Calculated properties

1. Mn4GaC2As (space group P-6m2): HSE06 (remark: doubtful: it includes the strain energy of another functional's geometry) ΔE_f 0.31 eV per atom
2. SnGe11Si2 (space group Cm), neutral Si vacancy (site 1 of 2), 42-atom cell: r2SCANh (remark: doubtful: the moment doesn't fit the electron count, so bands are partly filled on this k-mesh) calculated E_gap (HOMO-LUMO) 0.000 eV, cell spin magnetic moment 1 μB, largest local magnetic moment (spin contribution) 0.125 μB
3. rhombohedral tin monocarbide (space group R-3m, rhombohedral): TPSS DOS within ~0.4 eV of E_F 0.141 states/eV per atom
4. Hf4ZrS4Se6, sheet: HSE06 conduction band minimum below the vacuum level 4.91 eV
5. CaMgO2, (010) film, about 9 Å thick: GGA-PBEsol valence band maximum below the vacuum level 4.44 eV
6. (100)-oriented tetragonal Sc₅Al₃ surface (space group I4/mmm, tetragonal), film 8.7 angstroms in thickness: r2SCAN+rVV10 electron work function 3.52 eV
7. W2S3Se (space group Pc), neutral S-on-W antisite (next to 4 S and 2 Se), 48-atom cell, from the pure elements: MACE-MPA-0+D3(BJ) (machine-learned potential) formation energy 4.33 eV
8. (110)-oriented tetragonal La₃ZnIn₂ surface (space group P4/mmm, tetragonal), film 8.0 angstroms in thickness: PET-OMat-S (machine-learned potential) surface energy γ 0.69 J/m2